Simulation summary

Formula, Symmetry, Theory, Result
Ba2SrNb2O8, P21/c, DFT (r2SCAN), calculated band gap 5.04 eV
LaZrI6, P2/m, r2SCAN+rVV10, D_calc 4.84 g/cm^3; formation energy with respect to competing phases 70 meV per atom; crystal binding energy relative to isolated atoms 3.74 eV/atom